{"formula": "gas-phase dissociative ionization e⁻ + SbH2Ph → SbH2⁺ + Ph + 2 e⁻", "xc": "PBE0-D3(BJ)//ωB97X-D3(BJ)", "remark": "not checked against measurements", "0 K thermochemical limit for the reaction [eV]": 11.48}